Computed values

At the PBEsol level, BaRhAgAs2 (I-4m2) (-3% biaxial strain in the (001) plane) shows a mean atomic volume of 22 Å³/atom.